DFT-PBEsol gives BaMn2Ge2 (space group I4/mmm) (spins alternating (100) planes) a net magnetic moment μ of 0.00 Bohr magnetons per atom.

optB88-vdW predicts that rhombohedral PbFeC2O6 (space group R-3m, rhombohedral) has a net magnetic moment μ of 0.40 Bohr magnetons per atom.

DFT-PBEsol predicts that tetragonal Sc2ZrTiCo4 (space group P4/mmm, tetragonal) ((100) in-plane biaxial strain of +2.4%) has a net magnetic moment μ of 0.25 Bohr magnetons per atom.

DFT (LDA) predicts that rhombohedral LiFeHfSnO6 (space group R3, rhombohedral) (remark: not the ground state) has a net magnetic moment μ of 0.50 Bohr magnetons per atom.

DFT-HSE06 predicts that tetragonal Ta4RhFe3 (space group P4/mmm, tetragonal) (+0.75% shear deformation between [100] and [001]) has a net magnetic moment μ of 0.66 Bohr magnetons per atom.

r2SCAN+rVV10 predicts that tetragonal HfPdCo (space group I4mm, tetragonal) has a net magnetic moment μ of 0.41 Bohr magnetons per atom.

TM gives trigonal V2MoO6 (space group P-31m, trigonal) (+3.6% biaxial strain in (0001), no Poisson relaxation) a net magnetic moment μ of 0.44 Bohr magnetons per atom.

MS-PBEl predicts that orthorhombic RuFeNi4 (space group Pmmm, orthorhombic) has a net magnetic moment μ of 0.76 Bohr magnetons per atom.

r2SCAN+rVV10 gives orthorhombic CoNi4Cu3 (space group Cmmm, orthorhombic) (at the lattice parameters of CoNi4Ag3) a net magnetic moment μ of 0.56 Bohr magnetons per atom.

optPBE-vdW predicts that monoclinic Fe2CoPt3 (space group P2/m, monoclinic) has a net magnetic moment μ of 1.49 Bohr magnetons per atom.

DFT-HSE06 gives rhombohedral Ba3NiO4 (space group R-3c, rhombohedral) ((0001) in-plane biaxial strain of +0.5%) a net magnetic moment μ of 0.25 Bohr magnetons per atom.

DFT-PBEsol gives tetragonal CoCuO4 (space group I41md, tetragonal) a net magnetic moment μ of 0.31 Bohr magnetons per atom.

mTASK gives tetragonal Nb3MnFe2 (space group P4/mmm, tetragonal) a net magnetic moment μ of 0.60 Bohr magnetons per atom.

DFT-HSE06 predicts that an ultrathin sheet of CrS2 (remark: not the ground state) has a net magnetic moment μ of 0.75 Bohr magnetons per atom.

DFT-PBEsol gives tetragonal USbBi (space group P4/nmm, tetragonal) a net magnetic moment μ of 0.00 Bohr magnetons per atom.

PBEsol+SOC gives tetragonal Fe3Zn (space group I4/mmm, tetragonal) a net magnetic moment μ of 1.73 Bohr magnetons per atom.